Calculated properties

crystal  functional  remark  electron barrier from the lower sheet into the upper [eV]
MoS2/WS2 vdW heterojunction  r²SCAN+rVV10 with HSE06 band edges  -  -0.356
PbBi2Te4/antimonene vdW heterojunction  r²SCAN+rVV10 with HSE06 band edges  unreliable, as it has next to no gap  -1.48